When a single Pt adatom at an A step (with a square microfacet) of Ag(111) is calculated with RPBE (remark: the same calculation in r2SCAN+rVV10 missed its lab check on barriers; the adatom is metastable, as it's lower once it enters or rearranges the surface), the Ea for hopping on the upper terrace is 0.085 eV, the Ea for hopping along the step foot is 0.503 eV, the step-down diffusion barrier via the hopping mechanism, relative to the upper-edge site is 0.818 eV, the ESB for a descending hop (descent transition state relative to terrace transition state) is 0.624 eV, the interlayer diffusion barrier by the exchange (push-out) mechanism, from the upper step edge is 0.092 eV and the Ehrlich–Schwöbel barrier via atomic exchange (saddle-point energy at the step minus that on the terrace) is -0.102 eV. We ran RPBE on a single Mn adatom at a B step (with a triangular microfacet) of Al(111) (remark: the same calculation in r2SCAN+rVV10 missed its lab check on barriers; the adatom is metastable, as it's lower once it enters or rearranges the surface; it may sink or react before it hops) and found that its Ea for hopping on the upper terrace is 0.072 eV, its Ea for hopping along the step foot is 0.426 eV, its step-down diffusion barrier via the hopping mechanism, relative to the upper-edge site is 0.294 eV, its ESB for a descending hop (descent transition state relative to terrace transition state) is 0.239 eV, its interlayer diffusion barrier by the exchange (push-out) mechanism, from the upper step edge is 0.008 eV and its Ehrlich–Schwöbel barrier via atomic exchange (saddle-point energy at the step minus that on the terrace) is -0.046 eV. We ran RPBE on a single Nb adatom at a close-packed step of fcc Co(100) (remark: the same calculation in r2SCAN+rVV10 missed its lab check on barriers; the adatom is metastable, as it's lower once it enters or rearranges the surface) and found that its Ea for hopping on the upper terrace is 0.577 eV, its Ea for hopping along the step foot is 0.240 eV, its step-down diffusion barrier via the hopping mechanism, relative to the upper-edge site is 1.159 eV, its ESB for a descending hop (descent transition state relative to terrace transition state) is 0.715 eV, its interlayer diffusion barrier by the exchange (push-out) mechanism, from the upper step edge is 0.533 eV and its Ehrlich–Schwöbel barrier via atomic exchange (saddle-point energy at the step minus that on the terrace) is 0.088 eV. We ran RPBE on a single Zr adatom at a triangular-microfacet step edge (B step) on the (111) face of Ir (remark: the same calculation in r2SCAN+rVV10 missed its lab check on barriers) and found that its Ea for hopping on the upper terrace is 0.341 eV, its Ea for hopping along the step foot is 0.501 eV, its step-down diffusion barrier via the hopping mechanism, relative to the upper-edge site is 0.734 eV, its ESB for a descending hop (descent transition state relative to terrace transition state) is 0.513 eV, its interlayer diffusion barrier by the exchange (push-out) mechanism, from the upper step edge is 0.690 eV and its Ehrlich–Schwöbel barrier via atomic exchange (saddle-point energy at the step minus that on the terrace) is 0.469 eV. We ran RPBE on a single Ni adatom at a triangular-microfacet step edge (B step) on the (111) face of Au (remark: the same calculation in r2SCAN+rVV10 missed its lab check on barriers; the adatom is metastable, as it's lower once it enters or rearranges the surface) and found that its Ea for hopping on the upper terrace is 0.115 eV, its Ea for hopping along the step foot is 0.293 eV, its step-down diffusion barrier via the hopping mechanism, relative to the upper-edge site is 0.487 eV, its ESB for a descending hop (descent transition state relative to terrace transition state) is 0.288 eV, its interlayer diffusion barrier by the exchange (push-out) mechanism, from the upper step edge is 0.123 eV and its Ehrlich–Schwöbel barrier via atomic exchange (saddle-point energy at the step minus that on the terrace) is -0.077 eV. When an isolated Al adatom at the A-type step (square microfacet) of Zn(0001) is calculated with RPBE (remark: the same calculation in r2SCAN+rVV10 missed its lab check on barriers; the adatom is metastable, as it's lower once it enters or rearranges the surface), the Ea for hopping on the upper terrace is 0.003 eV, the Ea for hopping along the step foot is 0.163 eV, the step-down diffusion barrier via the hopping mechanism, relative to the upper-edge site is 0.141 eV, the ESB for a descending hop (descent transition state relative to terrace transition state) is 0.138 eV, the interlayer diffusion barrier by the exchange (push-out) mechanism, from the upper step edge is 0.003 eV and the Ehrlich–Schwöbel barrier via atomic exchange (saddle-point energy at the step minus that on the terrace) is 0.000 eV. We ran RPBE on a single Ir adatom at an A step (with a square microfacet) of Pt(111) (remark: the same calculation in r2SCAN+rVV10 missed its lab check on barriers; functionals disagree on its spin) and found that its Ea for hopping on the upper terrace is 0.223 eV, its Ea for hopping along the step foot is 0.980 eV, its step-down diffusion barrier via the hopping mechanism, relative to the upper-edge site is 0.539 eV, its ESB for a descending hop (descent transition state relative to terrace transition state) is -0.030 eV, its interlayer diffusion barrier by the exchange (push-out) mechanism, from the upper step edge is 0.107 eV and its Ehrlich–Schwöbel barrier via atomic exchange (saddle-point energy at the step minus that on the terrace) is -0.462 eV.